Computed values

compound, space group, system, theory, remark, result
TmFe4Si2, Pnnm, -, "r2SCAN+DMFT at 600 K with a fixed double counting, paramagnetic, with an assumed rate for phonons", -, electrical resistivity at 600 K from dynamical mean-field theory 170 μΩ-cm
Ba1 Mn3, P6_3/mmc, "double counting: fixed, bands: r2scan, kelvin: 600", "r2SCAN+DMFT at 600 K with a fixed double counting, paramagnetic, with an assumed rate for phonons", -, "electrical resistivity at 600 K from dynamical mean-field theory 232 μΩ-cm; thermopower S (DMFT, PM phase, 600 K) -5 uV/K"
Li3Mn3Ge2, P-4m2, "double counting: fixed, bands: r2scan, kelvin: 600", "r2SCAN+DMFT at 600 K with a fixed double counting, paramagnetic, with an assumed rate for phonons", -, "electrical resistivity at 600 K from dynamical mean-field theory 399 μΩ-cm; thermopower S (DMFT, PM phase, 600 K) -21 uV/K"
Al5 Fe10 Ta4 Tb1, I4/mmm, "double counting: fixed, bands: r2scan, kelvin: 600", "r2SCAN+DMFT at 600 K with a fixed double counting, paramagnetic, with an assumed rate for phonons", with mostly assumed scattering, "electrical resistivity at 600 K from dynamical mean-field theory 208 μΩ-cm; thermopower S (DMFT, PM phase, 600 K) 23 uV/K"
Mn3Sb, P63/mmc, "double counting: fixed, bands: r2scan, kelvin: 600", "r2SCAN+DMFT at 600 K with a fixed double counting, paramagnetic, with an assumed rate for phonons", -, "electrical resistivity at 600 K from dynamical mean-field theory 209 μΩ-cm; thermopower S (DMFT, PM phase, 600 K) 3 uV/K"
CsCl-type iron monosilicide, -, "double counting: fixed, bands: r2scan, kelvin: 600", "r2SCAN+DMFT at 600 K with a fixed double counting, paramagnetic, with an assumed rate for phonons", with mostly assumed scattering, electrical resistivity at 600 K from dynamical mean-field theory 69 μΩ-cm
L12 FePt3, Pm-3m, "double counting: fixed, bands: r2scan, kelvin: 600", "r2SCAN+DMFT at 600 K with a fixed double counting, paramagnetic, with an assumed rate for phonons", with mostly assumed scattering, electrical resistivity at 600 K from dynamical mean-field theory 44 μΩ-cm; DMFT Seebeck coefficient at 600 K 14 uV/K
Co1 La1 Sn1, P4/nmm, "double counting: fixed, bands: r2scan, kelvin: 600", "r2SCAN+DMFT at 600 K with a fixed double counting, paramagnetic, with an assumed rate for phonons", -, electrical resistivity at 600 K from dynamical mean-field theory 195 μΩ-cm
Mn2Pd5Sn, Pbam, -, "r2SCAN+DMFT at 600 K with a fixed double counting, paramagnetic, with an assumed rate for phonons", -, "electrical resistivity at 600 K from dynamical mean-field theory 141 μΩ-cm; thermopower S (DMFT, PM phase, 600 K) 25 uV/K"
Fe1 Mn3, Pm-3n, "double counting: fixed, bands: r2scan, kelvin: 600", "r2SCAN+DMFT at 600 K with a fixed double counting, paramagnetic, with an assumed rate for phonons", -, electrical resistivity at 600 K from dynamical mean-field theory 100 μΩ-cm; DMFT Seebeck coefficient at 600 K -5 uV/K
Dy4VMn3BeB15, Pm, "double counting: fixed, bands: r2scan, kelvin: 600", "r2SCAN+DMFT at 600 K with a fixed double counting, paramagnetic, with an assumed rate for phonons", -, electrical resistivity at 600 K from dynamical mean-field theory 446 μΩ-cm
As1 Cu3 Mg2 Mn1 Sb2, Imm2, "double counting: fixed, bands: r2scan, kelvin: 600", "r2SCAN+DMFT at 600 K with a fixed double counting, paramagnetic, with an assumed rate for phonons", -, electrical resistivity at 600 K from dynamical mean-field theory 356 μΩ-cm
C18 Dy11 Mn12, I-43m, -, "r2SCAN+DMFT at 600 K with a fixed double counting, paramagnetic, with an assumed rate for phonons", -, electrical resistivity at 600 K from dynamical mean-field theory 267 μΩ-cm; DMFT Seebeck coefficient at 600 K 1 uV/K
B4 Ca1 Mn1, Cmmm, -, "r2SCAN+DMFT at 600 K with a fixed double counting, paramagnetic, with an assumed rate for phonons", -, electrical resistivity at 600 K from dynamical mean-field theory 371 μΩ-cm
Fe14 Mn1 Si7 Ti6, R-3, -, "r2SCAN+DMFT at 600 K with a fixed double counting, paramagnetic, with an assumed rate for phonons", -, "electrical resistivity at 600 K from dynamical mean-field theory 885 μΩ-cm; thermopower S (DMFT, PM phase, 600 K) -34 uV/K"
La-4310 (La4Ni3O10), I4/mmm, -, "r2SCAN+DMFT at 600 K, paramagnetic, with an assumed rate for phonons", -, electrical resistivity at 600 K from dynamical mean-field theory 426 μΩ-cm; DMFT Seebeck coefficient at 600 K -17 uV/K
Fe1 Ge7 Mn8 N16, P-4, "double counting: fixed, bands: r2scan, kelvin: 600", "r2SCAN+DMFT at 600 K with a fixed double counting, paramagnetic, with an assumed rate for phonons", -, "electrical resistivity at 600 K from dynamical mean-field theory 9321 μΩ-cm; thermopower S (DMFT, PM phase, 600 K) -4 uV/K"
vanadium(II) oxide (VO), R-3, "double counting: following, bands: r2scan, kelvin: 600", "r2SCAN+DMFT at 600 K, paramagnetic, with an assumed rate for phonons", -, electrical resistivity at 600 K from dynamical mean-field theory 293 μΩ-cm
Al3 Mn4 Si5, P4mm, "double counting: fixed, bands: r2scan, kelvin: 600", "r2SCAN+DMFT at 600 K with a fixed double counting, paramagnetic, with an assumed rate for phonons", with mostly assumed scattering, electrical resistivity at 600 K from dynamical mean-field theory 279 μΩ-cm
C1 Fe1 La1, P4_2/mmc, "double counting: fixed, bands: r2scan, kelvin: 600", "r2SCAN+DMFT at 600 K with a fixed double counting, paramagnetic, with an assumed rate for phonons", -, "electrical resistivity at 600 K from dynamical mean-field theory 228 μΩ-cm; thermopower S (DMFT, PM phase, 600 K) -2 uV/K"
Fe3N, C2221, "double counting: fixed, bands: r2scan, kelvin: 600", "r2SCAN+DMFT at 600 K with a fixed double counting, paramagnetic, with an assumed rate for phonons", -, electrical resistivity at 600 K from dynamical mean-field theory 105 μΩ-cm
Mn2FeGa, Imm2, -, "r2SCAN+DMFT at 600 K with a fixed double counting, paramagnetic, with an assumed rate for phonons", -, electrical resistivity at 600 K from dynamical mean-field theory 158 μΩ-cm; DMFT Seebeck coefficient at 600 K -1 uV/K
Co8 Pt1, I4/mmm, -, "r2SCAN+DMFT at 600 K with a fixed double counting, paramagnetic, with an assumed rate for phonons", with mostly assumed scattering, electrical resistivity at 600 K from dynamical mean-field theory 22 μΩ-cm
K5Fe8S10, I4/m, "double counting: fixed, bands: r2scan, kelvin: 600", "r2SCAN+DMFT at 600 K with a fixed double counting, paramagnetic, with an assumed rate for phonons", -, "electrical resistivity at 600 K from dynamical mean-field theory 741 μΩ-cm; thermopower S (DMFT, PM phase, 600 K) -14 uV/K"